Formula  Functional  Remark  Result
InGaN (In fraction 0.125)–AlGaN (Al fraction 0.625) heterointerface on a (0001) GaN substrate  HSE06 + SOC  -  electron barrier from the first layer into the second 1.06 eV; theoretical first layer's gap 2.75 eV; theoretical second layer's gap 4.31 eV
In0.5Al0.0625Ga0.4375As–Al0.75Ga0.25As0.4375Sb0.5625 heterointerface on a (001) InP substrate  HSE06 + SOC  -  electron barrier from the first layer into the second 0.930 eV; hole barrier from the first layer into the second -0.187 eV; theoretical first layer's gap 0.742 eV; theoretical second layer's gap 1.49 eV
InGaAs (In fraction 0.4375)–AlGaAs (Al fraction 0.5) heterointerface on a (001) GaAs substrate  HSE06 + SOC  -  electron barrier from the first layer into the second 0.727 eV; hole barrier from the first layer into the second 0.445 eV; theoretical first layer's gap 0.784 eV; theoretical second layer's gap 1.96 eV
InAlAs (In fraction 0.5)–GaAsSb (Sb fraction 0.9375) heterointerface on a (110) InP substrate  HSE06 + SOC  -  electron barrier from the first layer into the second 0.163 eV; hole barrier from the first layer into the second -1.16 eV; theoretical first layer's gap 1.42 eV; theoretical second layer's gap 0.428 eV
In0.75Ga0.25As/GaAs0.0625Sb0.9375 on InP(001)  HSE06 + SOC  -  electron barrier from the first layer into the second 0.958 eV; hole barrier from the first layer into the second -0.718 eV; theoretical first layer's gap 0.448 eV; theoretical second layer's gap 0.688 eV
In0.3125Ga0.6875As0.4375P0.5625/In0.4375Al0.5625P on GaAs0.9375P0.0625(001)  HSE06 + SOC  -  electron barrier from the first layer into the second 0.0497 eV; hole barrier from the first layer into the second 0.585 eV; theoretical first layer's gap 1.55 eV; theoretical second layer's gap 2.18 eV
GaAs–AlP heterointerface on a (110) AlP substrate  HSE06 + SOC  -  electron barrier from the first layer into the second -0.366 eV; hole barrier from the first layer into the second 1.38 eV; theoretical first layer's gap 1.24 eV; theoretical second layer's gap 2.25 eV
In0.4375Ga0.5625As/In0.0625Al0.625Ga0.3125As0.8125Sb0.1875 on In0.25Al0.75As(001)  HSE06 + SOC  -  electron barrier from the first layer into the second 0.798 eV; hole barrier from the first layer into the second 0.146 eV; theoretical first layer's gap 0.743 eV; theoretical second layer's gap 1.69 eV
InGaAs (In fraction 0.5)–In0.25Al0.1875Ga0.5625As0.75Sb0.25 heterointerface on a (001) InP substrate  HSE06 + SOC  -  electron barrier from the first layer into the second 0.342 eV; hole barrier from the first layer into the second -0.151 eV; theoretical first layer's gap 0.652 eV; theoretical second layer's gap 0.843 eV
BiScO3–CaHf0.5Sn0.5O3 heterointerface on a (001) YLuO3 substrate  a dielectric-dependent hybrid + SOC  this method failed a lab check: barrier for electrons  electron barrier from the first layer into the second 1.58 eV
In0.375Ga0.625As/Al0.5Ga0.5As on In0.125Al0.875As(001)  HSE06 + SOC  -  electron barrier from the first layer into the second 0.730 eV; hole barrier from the first layer into the second 0.348 eV; theoretical first layer's gap 0.788 eV; theoretical second layer's gap 1.87 eV
In0.25Ga0.75As0.4375P0.5625/In0.1875Al0.8125P on GaAs(001)  HSE06 + SOC  -  electron barrier from the first layer into the second -0.182 eV; hole barrier from the first layer into the second 0.622 eV; theoretical first layer's gap 1.60 eV; theoretical second layer's gap 2.04 eV
In0.5625Ga0.4375As0.625P0.375–InAlAs (In fraction 0.0625) heterointerface on a (001) InP substrate  HSE06 + SOC  -  electron barrier from the first layer into the second 0.516 eV; hole barrier from the first layer into the second 0.245 eV; theoretical first layer's gap 0.899 eV; theoretical second layer's gap 1.66 eV
PbTi0.5Ge0.5O3–CaHf0.25Sn0.75O3 heterointerface on a (001) LSAT substrate  a dielectric-dependent hybrid + SOC  this method failed a lab check: barrier for electrons  electron barrier from the first layer into the second 1.09 eV
AgTaO3/LaAl0.25Sc0.75O3 on LaAl0.25Sc0.75O3(001)  a dielectric-dependent hybrid + SOC  this method failed a lab check: barrier for electrons  electron barrier from the first layer into the second 2.44 eV
ZnTe/MgS on CdS0.965Se0.035(001)  HSE06 + SOC  -  electron barrier from the first layer into the second -0.215 eV; hole barrier from the first layer into the second 2.48 eV; theoretical first layer's gap 2.02 eV; theoretical second layer's gap 4.29 eV